First-principles data

[r2SCAN (VASP)] SiC in P63mc, Sn on Si's site at the triple Shockley stacking fault (5,3) on (0001), 4H polytype, Zhdanov numbers counted towards the Si face, charge 0 (remark: not checked against measurements): segregation energy at the site closest to the fault plane (relative to the bulk hexagonal site, negative if bound) = 0.045 eV, segregation energy E_seg for the most favorable site near the fault (referenced to the hexagonal site in the bulk, negative values indicate attraction) = -0.002 eV
[r2SCAN+rVV10 on rescaled PBEsol geometries] Fe in Im-3m, No. 229, (110) cleavage with Sn replacing Fe atoms at the fracture plane, 4.55 Sn atoms/nm² (1 per 4 primitive surface cells), charge-neutral supercell, cleaved between atomic layers 1.97 Å apart (remark: the same calculation in PBEsol missed its lab check): change in relaxed ideal work of fracture per Sn atom (energy at the new surface minus that in the bulk, negative if embrittling) = -2.02 eV, relative change in relaxed cleavage energy compared with the pristine crystal = -24.4 %
[PBEsol] α-Al2O3(0001) (hydroxylated, bridging OH: 15.3 nm⁻²), band of the skeletal bend at Mo bonded to five F and O (one mode per cell) at the reacting site before the step O-MoF5* + H2O → O-MoF4(OH)* + HF (earlier: MoF6 binds at O-H and loses F as HF), lateral cell size 1.4 nm² (remark: not checked against measurements; less sure, as it couples to atoms that were held): IR intensity per cell with the field normal to the surface = 11 km/mol
[HSE06 on r2SCAN geometries] amorphous In-Ga-Zn-O (In:Ga:Zn = 2:1:1), O atom (bonded to 1 Ga and 2 Zn; 1.74 Å from the defect) at interstitial H (charge -1; as a hydroxyl; nearest metals Ga at 2.3 Å, Ga at 2.4 Å, Zn at 2.6 Å, Zn at 2.6 Å and Zn at 2.6 Å) (remark: such values missed their lab check; a learned potential made the glass; it may ionize in a larger cell; metals trap two of the electrons, and in HSE06 such forms are almost never as stable as charge +1): C_Q (e²qQ/h) of ¹⁷O = -4.69 MHz